First-principles data

When Ga2Ge2O7 (C2/c) is calculated with r2SCAN, the bulk elastic modulus is 105 GPa.

When B3 Ba5 C1 N1 O9 (C222_1, #20) is calculated with r2SCAN, the total magnetic moment per atom is 0.0 Bohr magnetons per atom.

When A15 Mo3Sn (Pm-3n, #223) is calculated with Ziman's formula (on r2SCAN's electron-phonon coupling, with PBEsol's spin-orbit correction), the r2SCAN phonon-limited temperature coefficient of resistivity α at room temperature with any correction for spin-orbit coupling is 0.372 % per K.

We ran HSE06+D3 on ordered HgGeAs0.5P1.5 (C2, #5) and found that its enthalpy of formation is 0.0 eV/atom.

We ran r2SCAN on B3 Ru7 (P6_3mc, #186) and found that its enthalpy of formation is -0.1 eV/atom.

When Ba4 Nb2 O9 (P-6, #174) is calculated with HSE06, the theoretical minimum direct band gap is 5.02 eV.

When quadruple perovskite LaCu3Cr4O12 is calculated with r2SCAN, the crystallographic density D_x is 6.23 g cm⁻³, the energy relative to competing phases is -5 meV per atom and the cohesive energy is 5.21 eV/atom.

We ran r2SCAN on Rh2 Tc1 Ti3 (P-3m1, #164) and found that its rigidity modulus is 85 GPa and its tensile modulus is 224 GPa.